First-principles data

With DFT (r2SCAN), we obtain for GdSb3O9 in P21/m a mean net atomic charge of Gd from Bader analysis of 2.25 e, a mean net atomic charge of Sb from Bader analysis of 3.12 e and a mean net atomic charge of O from Bader analysis of -1.29 e.